r2SCAN+rVV10 run on orthorhombic Cs2NaGdP2 (Ibam) finished: formation energy from the elements = -0.87 eV atom⁻¹
DFT (r2SCAN) run on rhombohedral La2YCu2Ga2 (R-3m) finished: formation energy from the elements = -0.46 eV atom⁻¹
r2SCAN+U run on Mn6O7F5 (P1) finished: magnetic moment = 0.83 μB per atom
DFT (r2SCAN) run on tetragonal La2Ni3CuGe4 (P-4m2) finished: DOS at EF = 0.48 per eV per atom
r2SCAN+U run on cubic NaBa4U3O12 (Im-3m) finished: energy above hull (E_hull) = 0.0 meV atom⁻¹, density = 7.26 g/cm³
DFT (r2SCAN) run on monoclinic Mg2Pd2Ga (C2/c) finished: shortest Pd–Ga distance = 2.46 Å, shortest Mg–Pd distance = 2.79 Å
DFT (r2SCAN) run on orthorhombic Ti2Co2In (Immm) finished: magnetic moment = 0.00 μB per atom
DFT (r2SCAN) run on Chevrel-phase NdMo6Se8 finished: real part of the relative permittivity at 633 nm = 18, imaginary part of the dielectric constant at a wavelength of 633 nm = 11